First-principles data

Task: estimate the r2SCAN on HSE06 geometries result for Mg_Si-B_Si in 4H-carborundum (4H polytype, charge -2, spin 1/2, on the quasi-cubic site of Si and the quasi-cubic site of Si, about C1 symmetry, nucleus: Mg with 4 C at 2.07 to 2.20 Å, part of the defect, 2.2 Å from the atom with the most spin) (remark: the isotropic part lacks core polarization).
Answer: isotropic HFCC of magnesium-25 -0.74 MHz and axial component b of the ²⁵Mg hyperfine tensor (A∥ = A_iso + 2b) -3.44 MHz

Q: What does PBEsol on HSE06 geometries give for Mg on Al's site next to N on O's site in α-Al2O3 [R-3c] (charge -1, spin 1/2, about C1 symmetry, nucleus: Mg with 5 O at 1.93 to 2.12 Å and 1 N at 2.18 Å, part of the defect, 2.18 Å from the atom with the most spin) (remark: the isotropic part lacks core polarization)?
A: The isotropic HFCC of magnesium-25 is -3.25 MHz and the axial component b of the ²⁵Mg hyperfine tensor (A∥ = A_iso + 2b) is -1.19 MHz.

Task: estimate the PBEsol on HSE06 geometries result for Mg_B in h-boron nitride [#194] (at the measured lattice, charge 0, spin 1/2, about C1 symmetry, nucleus: Mg with 4 N at 1.90 to 2.17 Å, part of the defect, 1.99 Å from the atom with the most spin) (remark: the isotropic part lacks core polarization).
Answer: isotropic HFCC of magnesium-25 5.59 MHz and axial component b of the ²⁵Mg hyperfine tensor (A∥ = A_iso + 2b) -0.84 MHz

Task: estimate the HSE06 hybrid DFT result for Al on Ti's site next to Mg on Ti's site in rutile TiO2 [P42/mnm] (charge 0, spin 1/2, about C1 symmetry, nucleus: Mg with 6 O at 1.99 to 2.29 Å, part of the defect, 2.98 Å from the atom with the most spin) (remark: a lower, rearranged state exists; the isotropic part lacks core polarization).
Answer: isotropic HFCC of magnesium-25 0.12 MHz and axial component b of the ²⁵Mg hyperfine tensor (A∥ = A_iso + 2b) -0.45 MHz